Q: What does DFT (r2SCAN) give for Zr2CuAu3 [P4mm]?
A: The unit-cell parameter a is 3.516 Å, the c lattice constant is 8.724 Å, the volumetric mass density is 12.89 g/cm3, the average nearest-neighbor distance is 2.816 Å and the average distance d_avg from Zr to the 10 nearest atoms is 2.891 Å.

Q: What does r²SCAN+rVV10 give for the (001) surface plane of BiGaO3 [P21/c] (15.1 Å thick layer)?
A: The ionization energy is 6.0 eV.

Task: estimate the MACE-MPA-0 (machine-learned potential) result for substitutional Al on the Si site in Rh3Si [I4/mcm] (1 in every 8 substituted).
Answer: substitution energy E_sub 0.2 eV

Q: What does N12 give for a neutral Ir-on-Al antisite in Zr2Ir2NiCuAl2 [P-4m2] (32-atom cell, from the pure elements) (remark: doubtful: it includes the strain energy of another functional's geometry)?
A: The formation enthalpy is 1.3 eV.

Task: estimate the BEEF-vdW result for gold difluoride [Cmce] (remark: doubtful: it relaxed to a cell whose proportions differ from the given one's by over 8%).
Answer: cell volume per atom 18 Å³/atom

Task: estimate the DFT-PBEsol result for CaTiIr2Ge [I-4m2].
Answer: density of electronic states g(E) within roughly 0.2 eV on either side of the Fermi level 0.672 states/eV per atom, VRH shear modulus G 34.25 GPa, VRH Young's modulus 95.16 GPa, elastic constant C11 159.0 GPa, elastic constant C12 122.2 GPa and elastic constant C13 129.0 GPa

Task: estimate the DFT-PBEsol result for V2Co2RhPt [Pm] (remark: doubtful: it relaxed to a cell whose proportions differ from the given one's by over 8%).
Answer: cell volume per atom 12 Å³/atom

Q: What does r²SCAN+D3(BJ) give for a free-standing 2D crystal of HfSn2S4Se2 [C2/m] (layer number N = 1)?
A: The EA is 5.5 eV.

Task: estimate the AM05 result for the (010) surface plane of ordered GaP0.75Sb0.25 [Cm] (4.0 Å thick layer) (remark: doubtful: it includes the strain energy of another functional's geometry).
Answer: surface energy 0.5 J/m²

Task: estimate the G0W0+BSE result for lithium carbonate [P63/mmc].
Answer: binding energy of the lowest zero-momentum exciton 2.421 eV and 589 nm refractive index with excitonic contributions included 1.611
Measurements on Li2CO3 (monoclinic, C2/c) find a refractive index of 1.43 (at 589 nm, lower of two listed values).

Task: estimate the hybrid DFT (HSE06) result for the (100) surface plane of AgIn8 [I4/mmm] (9.8 Å thick layer).
Answer: electron work function 3.9 eV

Task: estimate the DFT (r2SCAN) result for Sn substituting for Mg in Sr2MgZn [R3m] (1 in 7).
Answer: substitution energy E_sub -1.6 eV